Calculated properties

compound, space group, functional, result
AgSbS, "Pnma, no. 62", HSE06, calculated least direct gap 0.86 eV; calculated band gap with spin-orbit coupling 0.70 eV; calculated least direct gap with spin-orbit coupling 0.79 eV
Rb2CuF4, "Cmce, no. 64", HSE06, calculated least direct gap 4.94 eV